Relaxed structures from a DFT study of Au on Al's site in Al7BN8 (Cm)

They can include metastable forms and reference structures, such as a clean host or a free molecule. Learned potentials proposed many of the starting structures, and made any amorphous part.

A periodic cell (Al41AuB6N48, charge +2), relaxed in r2SCAN with forces of up to 0.24 eV/Å left:
96
Lattice="9.7657 0 0.0055 4.8829 -9.1373 0.0027 -0.0177 0 -10.5579" pbc="T T T"
Al 5.011 -6.063 -10.553
Al 5.02 -0.021 -10.553
N 12.905 -6.092 -10.524
Al 9.892 -3.055 -10.549
N 8.016 -3.042 -10.533
N 5.612 -7.689 -9.757
Al 7.485 -7.665 -9.661
Al 12.181 -7.567 -9.731
Al 7.362 -4.527 -9.65
Al 7.37 -1.555 -9.657
Al 2.509 -1.5 -9.661
N 10.334 -7.586 -9.635
Al 2.472 -4.59 -9.649
N 10.36 -4.593 -9.627
N 5.479 -4.543 -9.632
N 5.502 -1.554 -9.639
N 10.39 -1.51 -9.644
Au 4.746 -7.713 -7.891
Al 4.898 -4.519 -7.882
Al 9.808 -4.535 -7.857
Al 9.834 -1.577 -7.892
Al 4.972 -1.51 -7.869
N 7.926 -7.748 -7.8
Al 9.836 -7.602 -7.842
N 2.999 -4.66 -7.793
N 7.882 -4.432 -7.789
N 7.93 -1.607 -7.816
N 3.075 -1.399 -7.811
N 12.563 -7.309 -7.738
N 10.409 -9.123 -6.991
Al 7.393 -6.114 -6.986
N 10.52 -6.046 -6.991
B 7.316 -3.083 -6.962
Al 2.492 -3.016 -6.974
N 5.709 -3.043 -7.004
N 10.418 -3.04 -6.987
N 0.962 -0.103 -7.007
B 2.554 -0.033 -7.024
N 5.5 -6.002 -6.943
B 12.138 -5.974 -6.95
Al 7.336 -0.044 -6.94
N 12.707 -6.058 -5.382
N 7.854 -3.039 -5.403
N 2.989 0 -5.403
Al 9.765 -9.128 -5.26
N 12.916 -9.115 -5.26
N 7.985 -6.085 -5.256
N 3.131 -3.036 -5.255
Al 9.752 -3.042 -5.274
Al 5.026 -9.125 -5.229
Al 4.826 -6.07 -5.212
Al 9.863 -6.074 -5.233
Al 5.002 -3.028 -5.244
N 5.495 -7.574 -4.364
Al 7.38 -7.577 -4.358
N 10.366 -7.626 -4.355
Al 12.243 -7.628 -4.358
N 5.494 -4.576 -4.351
Al 7.372 -4.591 -4.356
Al 2.502 -1.553 -4.363
N 5.507 -1.482 -4.359
Al 7.384 -1.483 -4.36
N 10.384 -1.544 -4.368
Al 2.473 -4.509 -4.35
N 10.36 -4.53 -4.348
Al 4.955 -7.626 -2.582
Al 9.842 -7.597 -2.571
Al 9.834 -4.575 -2.572
Al 4.954 -4.542 -2.572
Al 4.962 -1.528 -2.581
Al 9.847 -1.518 -2.587
N 12.805 -7.736 -2.521
N 7.927 -7.482 -2.518
N 7.919 -4.696 -2.517
N 3.041 -4.434 -2.518
N 3.046 -1.65 -2.529
N 7.932 -1.387 -2.52
B 12.224 -9.132 -1.751
N 10.61 -9.131 -1.742
N 5.715 -6.095 -1.742
B 7.349 -6.093 -1.729
N 10.435 -6.084 -1.711
Al 12.274 -6.079 -1.707
B 2.462 -3.047 -1.727
N 5.552 -3.037 -1.715
Al 7.39 -3.042 -1.701
N 10.596 -3.042 -1.741
N 0.678 0 -1.74
Al 2.52 -0.003 -1.716
N 12.764 -9.127 -0.1
N 7.87 -6.086 -0.121
N 2.988 -3.054 -0.126
Al 9.765 -6.07 -0.008
Al 4.885 -3.041 -0.007
Al 9.771 -0.066 -0.043
N 3.176 -0.024 0.002

A periodic cell (Al41AuB6N48, charge +2, atomic moments summing to 1.5 μB), relaxed in r2SCAN with forces of up to 0.24 eV/Å left:
96
Lattice="9.7657 0 0.0055 4.8829 -9.1373 0.0027 -0.0177 0 -10.5579" pbc="T T T"
Al 5.001 -0.018 -10.55
N 12.891 -6.088 -10.536
Al 9.892 -3.059 -10.542
N 8.015 -3.046 -10.53
N 3.13 -0.016 -10.539
N 5.54 -7.669 -9.782
Al 12.181 -7.572 -9.739
Al 7.36 -1.562 -9.657
Al 2.499 -1.502 -9.651
Al 7.45 -7.656 -9.644
N 10.327 -7.592 -9.641
Al 2.475 -4.595 -9.649
N 10.362 -4.601 -9.628
N 5.482 -4.545 -9.629
Al 7.364 -4.53 -9.645
N 5.487 -1.552 -9.633
N 10.381 -1.507 -9.636
Au 4.805 -7.755 -7.855
Al 9.833 -7.616 -7.851
Al 4.919 -4.539 -7.875
Al 9.822 -4.548 -7.859
Al 9.825 -1.594 -7.886
Al 4.971 -1.518 -7.861
N 7.918 -7.75 -7.783
N 12.558 -7.35 -7.814
N 3.016 -4.675 -7.793
N 7.903 -4.437 -7.788
N 7.924 -1.628 -7.813
N 3.062 -1.399 -7.792
N 10.41 -9.131 -6.988
Al 7.421 -6.101 -6.965
N 10.553 -6.069 -6.998
B 12.173 -5.998 -6.964
N 5.714 -3.05 -7.003
B 7.331 -3.08 -6.966
N 10.428 -3.053 -6.982
Al 2.502 -3.032 -6.966
N 0.973 -0.134 -6.954
B 2.564 -0.021 -6.976
Al 7.34 -0.047 -6.96
N 5.557 -6.003 -6.918
N 12.732 -6.076 -5.395
N 7.865 -3.046 -5.402
N 3.01 -0.002 -5.383
Al 9.779 -9.135 -5.251
N 12.922 -9.12 -5.272
Al 9.763 -3.055 -5.267
N 3.143 -3.044 -5.25
Al 4.853 -6.078 -5.208
N 8.018 -6.091 -5.24
Al 9.89 -6.087 -5.228
Al 5.015 -3.039 -5.242
Al 0.141 -0.008 -5.195
N 5.507 -7.586 -4.354
Al 12.254 -7.635 -4.358
Al 7.385 -4.599 -4.351
Al 2.489 -4.521 -4.353
Al 2.516 -1.562 -4.352
N 10.396 -1.562 -4.353
N 5.515 -1.493 -4.355
Al 7.389 -1.492 -4.363
Al 7.394 -7.58 -4.347
N 10.384 -7.636 -4.349
N 5.506 -4.583 -4.345
N 10.378 -4.541 -4.346
Al 4.958 -7.629 -2.573
Al 9.844 -7.603 -2.569
Al 9.841 -4.58 -2.57
Al 4.959 -4.543 -2.571
Al 4.965 -1.536 -2.577
Al 9.848 -1.528 -2.576
N 12.808 -7.743 -2.521
N 7.928 -7.488 -2.508
N 7.925 -4.7 -2.511
N 3.046 -4.438 -2.519
N 3.049 -1.654 -2.517
N 7.933 -1.392 -2.523
N 5.715 -6.094 -1.744
B 7.349 -6.096 -1.724
N 10.432 -6.091 -1.71
Al 12.27 -6.082 -1.714
B 2.465 -3.05 -1.721
N 5.555 -3.042 -1.709
Al 7.392 -3.047 -1.7
N 10.599 -3.049 -1.734
N 0.671 -0.007 -1.735
Al 2.513 -0.006 -1.707
N 5.717 0 -1.742
B 7.336 -0.003 -1.746
N 7.859 -6.091 -0.112
N 2.988 -3.054 -0.117
N 7.862 -0.001 -0.113
Al 9.758 -6.08 -0.008
Al 5.006 -6.046 -0.011
Al 4.883 -3.043 -0.003
Al 9.745 -0.07 -0.045

A periodic cell (Al41AuB6N48, charge -2), relaxed in r2SCAN with forces of up to 0.34 eV/Å left:
96
Lattice="9.7657 0 0.0055 4.8829 -9.1373 0.0027 -0.0177 0 -10.5579" pbc="T T T"
Al 4.868 -3.035 -10.553
Al 4.88 -9.113 -10.548
Al 5.014 -6.088 -10.544
N 12.891 -6.07 -10.543
N 8.012 -3.04 -10.537
Al 9.89 -3.037 -10.533
N 3.147 -0.015 -10.543
Al 5.005 0.001 -10.548
N 5.6 -7.624 -9.855
N 10.333 -7.577 -9.682
Al 12.224 -7.548 -9.654
N 5.513 -1.539 -9.653
Al 7.391 -7.646 -9.636
Al 2.486 -4.59 -9.639
N 10.371 -4.586 -9.639
N 5.477 -4.527 -9.646
Al 7.355 -4.534 -9.645
Al 2.494 -1.484 -9.638
Al 7.387 -1.546 -9.641
N 10.38 -1.501 -9.642
Al 9.91 -7.61 -7.853
Al 4.936 -4.598 -7.855
Al 9.792 -4.518 -7.864
Al 4.994 -1.513 -7.865
Al 9.825 -1.475 -7.855
Au 4.612 -7.942 -7.778
N 7.972 -7.759 -7.789
N 12.357 -7.327 -7.801
N 3.006 -4.653 -7.804
N 7.904 -4.441 -7.817
N 7.894 -1.688 -7.789
N 3.111 -1.427 -7.823
Al 12.302 -9.097 -6.99
Al 7.365 -6.119 -6.989
N 10.485 -6.006 -6.98
B 12.099 -6.027 -7.007
Al 2.486 -3.017 -6.995
N 5.697 -3.038 -7.021
B 7.317 -3.048 -7.022
N 10.407 -3.029 -7.007
B 2.546 -0.029 -6.984
N 5.558 -0.015 -6.982
N 5.579 -5.987 -6.943
N 1.043 -0.211 -6.891
N 12.718 -6.068 -5.379
N 7.861 -3.053 -5.393
Al 5.015 -9.118 -5.285
N 7.941 -9.135 -5.342
Al 9.807 -9.136 -5.265
Al 4.866 -6.095 -5.31
N 3.125 -3.029 -5.26
Al 5.006 -3.045 -5.272
Al 9.761 -3.032 -5.288
N 8.008 -6.092 -5.239
Al 9.866 -6.07 -5.235
N 8.005 -0.005 -5.229
N 5.497 -7.583 -4.351
Al 7.379 -7.586 -4.366
Al 12.268 -7.632 -4.366
Al 7.353 -4.602 -4.379
Al 2.492 -4.522 -4.373
Al 2.491 -1.538 -4.369
Al 7.383 -1.5 -4.366
N 10.392 -7.62 -4.348
N 5.475 -4.579 -4.348
N 10.377 -4.523 -4.347
N 5.51 -1.509 -4.349
N 10.373 -1.545 -4.345
Al 4.969 -7.62 -2.573
Al 9.839 -7.595 -2.579
Al 9.836 -4.564 -2.581
Al 4.955 -4.54 -2.583
Al 4.957 -1.528 -2.583
Al 9.837 -1.512 -2.582
N 12.811 -7.728 -2.514
N 7.924 -7.485 -2.513
N 7.923 -4.679 -2.53
N 3.039 -4.426 -2.523
N 3.042 -1.644 -2.521
N 7.923 -1.401 -2.516
N 5.712 -6.059 -1.763
Al 7.375 -9.131 -1.689
N 10.596 -9.129 -1.746
B 12.229 -9.13 -1.711
B 7.338 -6.075 -1.713
N 10.433 -6.077 -1.728
Al 12.275 -6.078 -1.706
B 2.462 -3.038 -1.719
N 5.546 -3.031 -1.711
Al 7.386 -3.041 -1.701
N 10.593 -3.042 -1.732
N 0.657 -0.015 -1.74
N 12.746 -9.124 -0.128
N 7.887 -6.061 -0.136
N 2.989 -3.039 -0.127
Al 9.764 -6.072 -0.011

A periodic cell (Al41AuB6N48, charge -1, atomic moments summing to 0.7 μB), relaxed in r2SCAN with forces of up to 0.24 eV/Å left:
96
Lattice="9.7657 0 0.0055 4.8829 -9.1373 0.0027 -0.0177 0 -10.5579" pbc="T T T"
Al 5.001 -6.091 -10.532
N 12.889 -6.089 -10.538
N 8.012 -3.054 -10.532
Al 9.89 -3.055 -10.53
Al 4.868 -3.049 -10.546
N 3.138 -0.025 -10.538
Al 4.999 -0.016 -10.545
N 5.577 -7.664 -9.815
N 10.32 -7.592 -9.67
Al 12.196 -7.564 -9.677
Al 7.407 -7.664 -9.623
Al 2.481 -4.604 -9.638
N 10.365 -4.603 -9.632
N 5.474 -4.544 -9.628
Al 7.354 -4.542 -9.634
N 5.506 -1.552 -9.642
Al 7.379 -1.56 -9.644
Al 2.497 -1.501 -9.635
N 10.382 -1.516 -9.638
Al 9.875 -7.611 -7.851
Al 9.798 -4.531 -7.856
Al 4.987 -1.521 -7.858
Al 9.835 -1.51 -7.859
Au 4.642 -7.893 -7.804
N 7.957 -7.758 -7.781
N 12.42 -7.328 -7.825
N 3.006 -4.667 -7.798
Al 4.935 -4.596 -7.839
N 7.905 -4.441 -7.801
N 7.908 -1.668 -7.796
N 3.101 -1.428 -7.809
Al 12.269 -9.125 -6.994
Al 7.372 -6.118 -6.969
N 10.501 -6.028 -6.982
B 12.116 -6.025 -7.007
B 7.323 -3.066 -7
Al 2.497 -3.03 -6.982
N 5.705 -3.041 -7.01
N 10.418 -3.038 -6.997
B 2.547 -0.037 -6.979
N 5.546 -0.007 -6.984
N 5.576 -5.993 -6.915
N 1.025 -0.173 -6.926
N 12.724 -6.076 -5.382
N 7.866 -3.055 -5.395
N 3.042 -0.009 -5.353
Al 5.04 -9.133 -5.257
N 12.913 -9.135 -5.258
Al 4.87 -6.085 -5.275
N 3.136 -3.042 -5.252
Al 5.015 -3.049 -5.257
Al 9.766 -3.046 -5.281
Al 4.913 -0.002 -5.262
N 8.017 -6.097 -5.23
Al 9.876 -6.081 -5.232
Al 7.385 -7.589 -4.358
Al 12.27 -7.636 -4.367
Al 7.365 -4.606 -4.365
Al 2.497 -4.532 -4.363
Al 2.506 -1.555 -4.359
Al 7.393 -1.498 -4.371
N 5.502 -7.589 -4.347
N 10.394 -7.633 -4.346
N 5.488 -4.582 -4.33
N 10.382 -4.533 -4.342
N 10.386 -1.556 -4.346
N 5.518 -1.506 -4.349
Al 4.965 -7.632 -2.572
Al 9.842 -7.606 -2.574
Al 4.957 -4.553 -2.567
Al 9.837 -4.576 -2.575
Al 4.964 -1.54 -2.579
Al 9.844 -1.523 -2.579
N 12.81 -7.742 -2.516
N 7.925 -7.495 -2.507
N 7.923 -4.693 -2.516
N 3.041 -4.44 -2.515
N 3.048 -1.658 -2.515
N 7.929 -1.405 -2.521
N 5.71 -6.086 -1.74
B 7.338 -6.093 -1.707
N 10.43 -6.089 -1.718
Al 12.271 -6.09 -1.705
B 2.463 -3.053 -1.714
N 10.595 -3.052 -1.728
N 5.548 -3.044 -1.703
Al 7.388 -3.049 -1.698
N 0.663 -0.019 -1.733
Al 2.501 -0.01 -1.695
N 5.713 -0.003 -1.743
B 7.342 -0.003 -1.719
N 7.869 -6.084 -0.12
N 2.989 -3.055 -0.118
N 7.861 0 -0.125
Al 9.754 -6.086 -0.006
Al 9.766 -0.021 -0.002

A periodic cell (Al41AuB6N48, charge +1, atomic moments summing to 0.7 μB), relaxed in r2SCAN with forces of up to 0.21 eV/Å left:
96
Lattice="9.7657 0 0.0055 4.8829 -9.1373 0.0027 -0.0177 0 -10.5579" pbc="T T T"
Al 4.989 -6.076 -10.538
N 12.887 -6.091 -10.538
Al 9.888 -3.058 -10.537
N 8.011 -3.05 -10.531
N 3.133 -0.026 -10.539
Al 4.997 -0.023 -10.549
N 5.562 -7.679 -9.738
N 10.31 -7.594 -9.655
Al 12.165 -7.562 -9.717
Al 7.369 -1.559 -9.654
Al 7.443 -7.669 -9.629
Al 2.47 -4.6 -9.649
N 10.356 -4.602 -9.629
N 5.475 -4.549 -9.626
Al 7.356 -4.535 -9.641
N 5.5 -1.557 -9.639
Al 2.502 -1.508 -9.644
N 10.383 -1.513 -9.634
Al 9.848 -7.608 -7.851
Al 4.91 -4.56 -7.867
Al 9.806 -4.541 -7.854
Al 9.846 -1.568 -7.872
Al 4.98 -1.523 -7.863
Au 4.702 -7.816 -7.813
N 7.941 -7.758 -7.782
N 12.515 -7.305 -7.842
N 3.003 -4.669 -7.799
N 7.894 -4.44 -7.789
N 7.93 -1.627 -7.811
N 3.091 -1.42 -7.802
N 10.42 -9.132 -6.989
Al 7.405 -6.122 -6.971
N 10.515 -6.047 -6.988
B 12.125 -6.005 -6.995
N 5.714 -3.056 -7.006
B 7.327 -3.087 -6.973
Al 2.502 -3.03 -6.971
N 10.426 -3.048 -6.985
N 1.012 -0.121 -6.971
B 2.563 -0.042 -6.986
Al 7.35 -0.029 -6.97
N 5.549 -6.015 -6.925
N 12.721 -6.077 -5.393
N 7.866 -3.051 -5.399
N 3.023 -0.011 -5.37
Al 9.783 -9.136 -5.255
N 12.931 -9.122 -5.273
Al 9.764 -3.052 -5.271
Al 4.845 -6.085 -5.223
N 8.007 -6.095 -5.239
Al 9.877 -6.083 -5.23
N 3.142 -3.047 -5.25
Al 5.016 -3.044 -5.246
Al 0.167 -0.006 -5.226
N 5.505 -7.588 -4.35
Al 12.258 -7.635 -4.364
Al 7.377 -4.604 -4.353
Al 2.487 -4.529 -4.357
Al 2.515 -1.563 -4.354
N 5.52 -1.497 -4.356
Al 7.396 -1.492 -4.368
Al 7.392 -7.587 -4.349
N 10.385 -7.634 -4.348
N 5.498 -4.589 -4.342
N 10.374 -4.538 -4.342
N 10.394 -1.559 -4.35
Al 4.957 -7.632 -2.572
Al 9.843 -7.606 -2.569
Al 4.956 -4.554 -2.567
Al 9.837 -4.58 -2.57
Al 4.966 -1.538 -2.579
Al 9.848 -1.523 -2.574
N 12.807 -7.743 -2.521
N 7.926 -7.493 -2.506
N 7.92 -4.7 -2.51
N 3.043 -4.441 -2.519
N 3.049 -1.657 -2.517
N 7.933 -1.397 -2.522
N 5.708 -6.1 -1.729
B 7.341 -6.1 -1.711
N 10.429 -6.091 -1.711
Al 12.269 -6.086 -1.712
B 2.463 -3.054 -1.718
N 5.55 -3.046 -1.709
Al 7.389 -3.049 -1.7
N 10.596 -3.049 -1.731
N 0.669 -0.007 -1.724
Al 2.511 -0.01 -1.702
N 5.717 -0.003 -1.74
B 7.338 -0.002 -1.733
N 12.747 -9.131 -0.111
N 7.855 -6.094 -0.112
N 2.987 -3.058 -0.12
Al 9.748 -6.083 -0.007
Al 4.883 -3.049 0.002
Al 9.756 -0.053 -0.021

A periodic cell (Al41AuB6N48, charge +1, atomic moments summing to 2.3 μB), relaxed in r2SCAN with forces of up to 0.18 eV/Å left:
96
Lattice="9.7657 0 0.0055 4.8829 -9.1373 0.0027 -0.0177 0 -10.5579" pbc="T T T"
N 12.893 -6.089 -10.528
N 8.017 -3.04 -10.53
Al 9.893 -3.049 -10.534
N 3.138 -0.015 -10.544
Al 5.004 -0.012 -10.548
N 5.576 -7.638 -9.839
Al 7.446 -7.645 -9.66
Al 12.19 -7.57 -9.7
N 10.326 -7.587 -9.641
Al 2.479 -4.595 -9.646
N 10.369 -4.593 -9.628
N 5.484 -4.535 -9.637
Al 7.368 -4.529 -9.646
Al 7.367 -1.556 -9.648
Al 2.497 -1.493 -9.644
N 5.494 -1.547 -9.635
N 10.378 -1.495 -9.631
Au 4.841 -7.725 -7.874
Al 9.821 -4.552 -7.858
Al 4.924 -4.541 -7.876
Al 9.82 -1.582 -7.871
Al 4.965 -1.52 -7.86
N 7.905 -7.758 -7.788
Al 9.83 -7.627 -7.845
N 12.516 -7.416 -7.778
N 3.017 -4.691 -7.795
N 7.912 -4.434 -7.798
N 7.917 -1.633 -7.803
N 3.063 -1.414 -7.796
Al 7.421 -6.094 -6.973
N 10.543 -6.071 -6.996
B 12.162 -6.036 -6.971
B 7.331 -3.068 -6.981
N 10.424 -3.06 -6.985
Al 2.498 -3.045 -6.972
N 5.711 -3.045 -7.009
B 2.534 -0.04 -6.968
N 5.518 -0.007 -6.984
Al 7.343 -0.028 -6.956
N 5.58 -5.967 -6.923
N 0.95 -0.184 -6.91
N 12.732 -6.083 -5.392
N 7.865 -3.049 -5.401
N 3.01 -0.01 -5.378
N 12.909 -9.133 -5.254
Al 9.763 -3.058 -5.269
N 3.14 -3.047 -5.252
Al 5.015 -3.041 -5.25
Al 4.894 -0.003 -5.255
Al 4.856 -6.083 -5.232
N 8.018 -6.093 -5.241
Al 9.888 -6.089 -5.231
Al 0.127 -0.014 -5.201
N 5.502 -7.589 -4.358
Al 7.388 -7.585 -4.357
Al 12.257 -7.641 -4.357
Al 7.381 -4.599 -4.358
Al 2.494 -4.529 -4.356
Al 2.507 -1.564 -4.353
N 5.512 -1.499 -4.351
Al 7.386 -1.498 -4.359
N 10.384 -7.638 -4.347
N 5.501 -4.584 -4.35
N 10.383 -4.545 -4.345
N 10.388 -1.568 -4.343
Al 4.963 -7.625 -2.577
Al 9.844 -7.6 -2.57
Al 9.843 -4.577 -2.571
Al 4.96 -4.542 -2.578
Al 4.965 -1.532 -2.576
Al 9.846 -1.527 -2.574
N 12.812 -7.739 -2.517
N 7.927 -7.486 -2.514
N 7.928 -4.691 -2.517
N 3.047 -4.438 -2.517
N 3.049 -1.654 -2.516
N 7.932 -1.394 -2.517
N 5.718 -6.082 -1.757
N 10.601 -9.134 -1.737
B 12.224 -9.136 -1.73
B 7.35 -6.086 -1.727
N 10.437 -6.088 -1.712
Al 12.274 -6.085 -1.706
B 2.465 -3.047 -1.716
N 5.553 -3.039 -1.71
Al 7.392 -3.044 -1.698
N 10.6 -3.048 -1.727
N 0.671 -0.009 -1.74
Al 2.511 -0.004 -1.708
N 12.748 -9.131 -0.109
N 7.878 -6.076 -0.124
N 2.989 -3.047 -0.114
Al 9.766 -6.074 -0.006
Al 5.014 -6.043 -0.02
Al 4.885 -3.036 -0.002
Al 9.756 -0.041 -0.039

A periodic cell (Al41AuB6N48), relaxed in r2SCAN with forces of up to 0.18 eV/Å left:
96
Lattice="9.7657 0 0.0055 4.8829 -9.1373 0.0027 -0.0177 0 -10.5579" pbc="T T T"
Al 14.532 -9.135 -10.475
Al 5.019 -6.131 -10.544
N 12.912 -6.097 -10.54
N 8.029 -3.041 -10.543
Al 9.9 -3.005 -10.54
N 3.183 0.001 -10.485
Au 5.316 0.001 -10.377
N 7.737 -0.002 -10.162
Al 2.486 -4.591 -9.66
Al 7.369 -4.547 -9.657
N 5.504 -7.653 -9.619
Al 7.397 -7.629 -9.617
N 5.499 -4.611 -9.649
N 10.382 -4.524 -9.647
Al 2.513 -1.507 -9.62
N 10.384 -1.482 -9.616
Al 12.255 -7.464 -9.487
N 10.398 -7.252 -9.501
N 5.514 -1.886 -9.503
Al 7.371 -1.675 -9.49
Al 4.963 -4.585 -7.87
Al 9.848 -4.552 -7.867
N 7.91 -7.74 -7.773
Al 4.968 -7.594 -7.835
Al 9.813 -7.589 -7.805
N 3.046 -4.675 -7.815
N 7.93 -4.462 -7.812
Al 4.931 -1.546 -7.807
Al 9.85 -1.543 -7.831
N 3.028 -1.397 -7.775
N 12.82 -7.421 -7.698
N 7.936 -1.719 -7.702
N 10.433 -9.136 -7.021
N 5.552 -6.084 -6.983
Al 7.384 -6.083 -6.971
N 10.599 -6.054 -6.984
B 12.239 -6.074 -6.958
Al 2.5 -3.055 -6.974
N 5.716 -3.082 -6.988
B 7.356 -3.068 -6.963
N 10.434 -3.052 -6.98
N 0.818 0.001 -7.007
B 2.45 -0.002 -6.989
Al 7.392 -0.001 -7.009
N 12.764 -6.056 -5.383
N 7.882 -3.084 -5.385
N 2.99 -0.001 -5.404
Al 4.893 -6.094 -5.272
Al 9.882 -6.051 -5.262
Al 5 -3.085 -5.265
Al 9.777 -3.044 -5.269
Al 0.122 0 -5.261
Al 4.89 0 -5.297
N 8.01 -0.001 -5.272
N 8.014 -6.086 -5.244
N 3.131 -3.051 -5.247
N 5.51 -7.6 -4.36
Al 7.387 -7.59 -4.375
N 10.371 -7.604 -4.417
Al 12.246 -7.615 -4.447
Al 2.495 -4.531 -4.352
Al 2.504 -1.549 -4.377
N 5.488 -1.532 -4.42
Al 7.363 -1.526 -4.45
N 10.393 -1.537 -4.357
N 5.503 -4.608 -4.346
Al 7.378 -4.608 -4.349
N 10.386 -4.528 -4.342
N 12.828 -7.761 -2.603
Al 4.987 -7.64 -2.587
Al 9.83 -7.58 -2.627
Al 4.958 -4.571 -2.584
Al 9.843 -4.567 -2.58
Al 4.946 -1.559 -2.63
Al 9.871 -1.496 -2.584
N 7.947 -1.381 -2.606
N 7.919 -7.498 -2.52
N 7.926 -4.686 -2.51
N 3.043 -4.457 -2.514
N 3.035 -1.64 -2.523
B 7.25 -0.003 -2.298
N 5.818 0 -2.133
N 5.709 -6.101 -1.747
B 7.339 -6.087 -1.715
N 10.433 -6.089 -1.735
Al 12.27 -6.122 -1.701
B 2.455 -3.05 -1.714
N 5.549 -3.049 -1.738
Al 7.385 -3.018 -1.703
N 10.592 -3.033 -1.743
Al 2.523 0.001 -1.675
N 5.525 -9.136 -1.644
N 7.866 -6.089 -0.139
N 2.982 -3.049 -0.143
Al 9.751 -5.996 -0.032
Al 4.867 -3.141 -0.035

A periodic cell (Al41AuB6N48, atomic moments summing to 1.5 μB), relaxed in r2SCAN with forces of up to 0.24 eV/Å left:
96
Lattice="9.7657 0 0.0055 4.8829 -9.1373 0.0027 -0.0177 0 -10.5579" pbc="T T T"
Al 0.024 -0.003 -10.551
Al 4.984 -6.086 -10.542
N 12.885 -6.086 -10.543
N 8.003 -3.057 -10.545
Al 9.868 -3.055 -10.538
N 2.753 -0.003 -10.427
Al 12.291 -7.601 -9.66
Al 7.407 -1.542 -9.663
N 5.42 -7.608 -9.607
Al 7.284 -7.598 -9.581
N 10.419 -7.465 -9.556
Al 2.478 -4.613 -9.647
N 5.482 -4.552 -9.636
N 10.366 -4.591 -9.635
Al 7.36 -4.531 -9.645
N 5.534 -1.677 -9.558
Al 2.402 -1.545 -9.583
N 10.304 -1.532 -9.604
Al 4.943 -4.584 -7.859
Al 9.826 -4.558 -7.858
N 7.902 -7.733 -7.776
Al 4.924 -7.599 -7.833
Al 9.809 -7.629 -7.823
N 12.785 -7.49 -7.785
N 3.026 -4.698 -7.804
N 7.91 -4.447 -7.802
N 7.9 -1.653 -7.788
Al 4.927 -1.512 -7.825
Al 9.804 -1.542 -7.83
N 3.019 -1.41 -7.775
N 5.536 -6.087 -6.987
Al 7.375 -6.083 -6.964
N 10.584 -6.084 -7.012
B 12.213 -6.096 -6.997
Al 2.49 -3.061 -6.965
N 5.7 -3.055 -7.014
N 10.417 -3.053 -6.984
B 7.328 -3.047 -6.999
N 0.812 -0.002 -7.013
B 2.439 -0.008 -6.989
N 5.531 -0.002 -6.989
Al 7.37 -0.003 -6.978
N 12.75 -6.09 -5.394
N 7.866 -3.054 -5.399
N 2.986 -0.004 -5.397
Al 4.883 -6.093 -5.272
Al 9.9 -6.082 -5.259
Al 5.018 -3.06 -5.26
Al 9.765 -3.049 -5.269
Al 0.138 -0.002 -5.252
Al 4.884 -0.002 -5.274
N 8.026 -0.003 -5.257
N 8.026 -6.09 -5.245
N 3.144 -3.053 -5.248
N 5.521 -7.587 -4.366
Al 7.395 -7.588 -4.365
N 10.389 -7.63 -4.379
Al 12.274 -7.645 -4.371
N 5.505 -4.599 -4.352
Al 7.385 -4.604 -4.358
Al 2.503 -4.539 -4.361
N 10.389 -4.542 -4.35
Al 2.512 -1.555 -4.367
N 10.403 -1.553 -4.364
N 5.507 -1.511 -4.381
Al 7.392 -1.498 -4.373
Al 4.991 -7.615 -2.591
Al 9.864 -7.594 -2.602
Al 4.968 -4.56 -2.578
Al 9.85 -4.58 -2.577
Al 4.983 -1.547 -2.604
Al 9.874 -1.526 -2.589
N 7.987 -1.431 -2.551
N 12.868 -7.715 -2.546
N 7.939 -7.503 -2.51
N 7.935 -4.704 -2.514
N 3.052 -4.44 -2.516
N 3.056 -1.641 -2.513
N 10.801 -9.136 -1.966
B 7.449 0.001 -1.79
N 5.726 -6.089 -1.732
B 7.345 -6.09 -1.705
N 10.44 -6.094 -1.72
Al 12.284 -6.097 -1.709
B 2.463 -3.055 -1.707
N 10.608 -3.051 -1.729
N 5.558 -3.046 -1.72
Al 7.401 -3.046 -1.712
N 0.648 -0.002 -1.738
Al 2.474 -0.004 -1.692
Au 4.812 -0.002 -0.227
N 7.863 -6.098 -0.108
N 2.98 -3.046 -0.109
N 7.908 -0.002 -0.147
Al 9.755 -6.073 -0.012
Al 4.872 -3.07 -0.013
